r2SCAN+SOC predicts that a neutral vacant Sc site (13-fold site) in hexagonal Sc<sub>8</sub>Te (space group P-62m) (supercell of 27 atoms) has a density of states N(E) averaged over approximately E<sub>F</sub> ± 0.4 eV of 1.149 states/eV per atom. HSE06+D3(BJ) predicts that Cl substituting for Se in NbSn4S8Se2 (space group P-3m1) (1 in 6) has a density of states N(E) averaged over approximately E<sub>F</sub> ± 0.4 eV of 0.189 states/eV per atom. PBEsol gives a substitutional Cu impurity in hexagonal close-packed Ru (doped with 6.25% copper and biaxially strained by +1.6% in the (0001) plane) a density of states N(E) averaged over approximately E<sub>F</sub> ± 0.4 eV of 0.932 states/eV per atom. optB88-vdW predicts that substitutional Mg on the Ta site in 2H-TaS<sub>2</sub> (substituted fraction x = 1/8) (remark: doubtful: the cells may differ in a second way, such as a distortion that only some of them made, so their differences needn't come from the stated change) has a density of states N(E) averaged over approximately E<sub>F</sub> ± 0.4 eV of 0.554 states/eV per atom. PBEsol predicts that rhombohedral ordered Sr<sub>0.75</sub>Ca<sub>0.25</sub>Al<sub>2</sub> (space group R3m) has a density of states N(E) averaged over approximately E<sub>F</sub> ± 0.4 eV of 0.544 states/eV per atom. HSE06 predicts that tetragonal Au<sub>4</sub>In<sub>3</sub>Sb (space group I4/mmm) (remark: doubtful) has a density of states N(E) averaged over approximately E<sub>F</sub> ± 0.4 eV of 0.284 states/eV per atom. LAK gives a neutral vacant Ti site in cubic TiTaCr<sub>4</sub> (space group F-43m) (supercell of 24 atoms) a density of states N(E) averaged over approximately E<sub>F</sub> ± 0.4 eV of 0.697 states/eV per atom. HSE06 predicts that a neutral Tl-on-P antisite in Pt5TlP (space group P4/mmm) (28-atom cell) has a density of states N(E) averaged over approximately E<sub>F</sub> ± 0.4 eV of 0.243 states/eV per atom. r2SCAN+SOC gives W substituting for Ta (site 3 of 3) in Ta5V2C7 (space group R-3m) (20% W) a density of states N(E) averaged over approximately E<sub>F</sub> ± 0.4 eV of 0.414 states/eV per atom. PBEsol gives substitutional W on the Pt site (site 1 of 2) in D0c Pt<sub>3</sub>Al (x_W = 16.7%) a density of states N(E) averaged over approximately E<sub>F</sub> ± 0.4 eV of 0.837 states/eV per atom. PBEsol gives orthorhombic MnFeGe (space group Pnma) a density of states N(E) averaged over approximately E<sub>F</sub> ± 0.4 eV of 0.585 states/eV per atom, a DOS spin polarization near E<sub>F</sub> of -45.76 %, a Hill shear modulus of 64.11 GPa, a Young's modulus (Voigt–Reuss–Hill average) of 171.0 GPa, a max. atomic spin moment m<sub>s</sub> of 2.933 Bohr magnetons and a Poisson's ratio from the Hill-averaged bulk and shear moduli of 0.334. PBEsol gives tetragonal ZrNb<sub>2</sub>N (space group P4/nmm) a density of states N(E) averaged over approximately E<sub>F</sub> ± 0.4 eV of 0.757 states/eV per atom. vdW-DF-C09 predicts that tetragonal LiBaNb<sub>2</sub>O<sub>6</sub> (space group P4/mmm) has a density of states N(E) averaged over approximately E<sub>F</sub> ± 0.4 eV of 0.172 states/eV per atom. HSEsol gives a neutral vacant Al site in rhombohedral Sc<sub>2</sub>Mn<sub>3</sub>Al (space group R-3m) (supercell of 24 atoms) a density of states N(E) averaged over approximately E<sub>F</sub> ± 0.4 eV of 0.543 states/eV per atom. HISS gives substitutional Zn on the Ga site (5-fold site) in orthorhombic La<sub>2</sub>Cu<sub>4</sub>Ga<sub>3</sub>Sn (space group C222) (substituted fraction x = 1/9) a density of states N(E) averaged over approximately E<sub>F</sub> ± 0.4 eV of 0.415 states/eV per atom. r2SCAN predicts that Pt2PdF9 (space group P321) (remark: doubtful: a missing or small moment may come from starting with too little spin, or none) has a density of states N(E) averaged over approximately E<sub>F</sub> ± 0.4 eV of 0.438 states/eV per atom.